Calculated properties

Crystal	Case	Method	Remark	Result
amorphous SiO2 surface model (OH coverage = 4.1 nm⁻²)	band of the bend of OH bonded to Si (mixed with the Si-O stretch of OH bonded to Si; motion of the slab's own bonds; the 3rd highest in wavenumber of 3 such; 2 modes per cell) at the reacting site before the step O-H* + SiMe3(NC4H8) → O-SiMe2(NC4H8)* + CH4, 1.5 nm² cell	r2SCAN+rVV10	not checked against measurements; one small patch, and a learned potential made the glass	surface-normal component of the infrared intensity per cell 81 km/mol
otherwise H-saturated Si(110) surface	band of the Si-H stretch of SiH bonded to Ge and two Si (one mode per cell) at the reacting site after the step AsH3(g) → AsH2* + H* (at two bonded surface atoms (bare Ge and bare Ge)), 1.3 nm² cell	PBEsol	not checked against measurements; the product may have lower forms; rough, from few k-points	integrated IR absorption intensity per cell, summed over both in-plane polarisations 85 km/mol